Calculated properties

orthorhombic ordered Zr$_{0.375}$Ti$_{0.625}$N (F222), point defect P$_\text{N}$ (site 2 of 5), 1-in-16 replacement
functional: TM
remark: doubtful: it includes the strain energy of another functional's geometry
substitution energy E$_{sub}$: 3.51 eV

Mg7In (C2/m), neutral In-on-Mg antisite (next to 2 In and 10 Mg), 32-atom cell
functional: DFT-PBEsol
DOS near E$_F$ (about ±0.4 eV): 0.413 states/eV per atom

trigonal Ta$_4$V$_2$C$_3$ (P3m1), point defect Mn$_\text{Ta}$ (site 3 of 4), 1-in-16 replacement
functional: DFT-HSE06
DOS near E$_F$ (about ±0.4 eV): 0.279 states/eV per atom
spin polarization around the Fermi energy: 12.30 %
maximum local spin moment: 3.543 Bohr magnetons

Ru2GaB (C2/c), Cu substituting for Ru, 1 in 12
functional: PET-OMAD-S (machine-learned potential)
substitution energy E$_{sub}$: 1.04 eV

CaCu4Zn4 (I4/m), (101) surface, 11.4 Å film
functional: HSE03
remark: doubtful: it includes the strain energy of another functional's geometry
surface energy: 1.07 J/m²

tetragonal ScZnGa$_5$ (P4/mmm), point defect V$_\text{Zn}^{0}$, 28-atom supercell, referenced to the pure elements
functional: r²SCAN+SOC
remark: doubtful: it includes the strain energy of another functional's geometry
E$_f$: -0.47 eV

monoclinic Sc$_2$FeSiGe (C2/m)
functional: DFT-r2SCAN
DOS near E$_F$ (about ±0.4 eV): 0.588 states/eV per atom
VRH shear modulus G: 78.56 GPa
E$_{VRH}$: 194.0 GPa
Poisson's ratio from the Hill-averaged bulk and shear moduli: 0.235
v$_L$ (polycrystal): 6.749 km s⁻¹
polycrystalline shear wave velocity: 3.973 km s⁻¹

rhombohedral Ag$_9$PdCu$_6$ (R3m), dopant pair: middle
functional: SG4
remark: doubtful: it includes the strain energy of another functional's geometry
binding energy E$_b$ of the defect pair (negative for attraction): 0.016 eV

rhombohedral Ta$_3$MoS$_7$Se (R3m), point defect Se$_\text{Ta}^{0}$ (site 3 of 3), supercell of 36 atoms
functional: r²SCAN+D3(BJ)
DOS near E$_F$ (about ±0.4 eV): 0.347 states/eV per atom

orthorhombic Au$_{12}$InSb$_3$ (Fmm2)
functional: DFT-PBEsol
remark: doubtful: the k-mesh, or the interpolation on it, may be too coarse
lattice parameter a: 9.829 Å
unit-cell edge length b: 11.80 Å
c: 10.26 Å

Nb3VTe8 (R-3m), sheet, 3 layers
functional: PBEsol+DMFT
remark: not the ground state
maximum dynamically screened moment of a d shell in the paramagnetic state: 2.004 Bohr magnetons
largest instantaneous d-shell moment m$_{inst}$: 2.558 Bohr magnetons

monoclinic Sr$_3$Mg$_2$Al$_4$ (C2/m), (110) facet, 8.8 Å thick film
functional: DFT-r2SCAN
calculated E$_{gap}$: 0.00 eV